Computed values

Na2RaU2O7 [I4/mmm, #139] by r2SCAN+U → U 6d PDOS per atom integrated over occupied states 1.7, band center ε_6d − E_VBM of occupied U states -3.75 eV, U 5f PDOS per atom integrated over occupied states 2.6, band center ε_5f − E_VBM of occupied U states -1.51 eV, O 2p PDOS per atom integrated over occupied states 4.8, band center ε_2p − E_VBM of occupied O states -2.74 eV
Ba2Pt4Ge3Bi [P-4m2, #115] by r2SCAN meta-GGA → Ge 4p PDOS per atom integrated over occupied states 2.9, normalized first moment of the occupied Ge 4p projected density of states about EF -3.51 eV, Bi 6s PDOS per atom integrated over occupied states 1.8, normalized first moment of the occupied Bi 6s projected density of states about EF -11.33 eV, Bi 6p PDOS per atom integrated over occupied states 3.4, normalized first moment of the occupied Bi 6p projected density of states about EF -3.49 eV
Rb5Tl9 [P-62m, #189] by r2SCAN meta-GGA → Rb 4p PDOS per atom integrated over occupied states 6.0, normalized first moment of the occupied Rb 4p projected density of states about EF -13.21 eV, Tl 6s PDOS per atom integrated over occupied states 1.5, normalized first moment of the occupied Tl 6s projected density of states about EF -6.04 eV, Tl 6p PDOS per atom integrated over occupied states 1.9, normalized first moment of the occupied Tl 6p projected density of states about EF -2.35 eV
BaAuGa2Ge [I-4m2] by r2SCAN meta-GGA → Ba 5p PDOS per atom integrated over occupied states 5.9, normalized first moment of the occupied Ba 5p projected density of states about EF -13.55 eV, Au 5d PDOS per atom integrated over occupied states 9.6, normalized first moment of the occupied Au 5d projected density of states about EF -4.71 eV, Ga 4s PDOS per atom integrated over occupied states 1.3, normalized first moment of the occupied Ga 4s projected density of states about EF -6.39 eV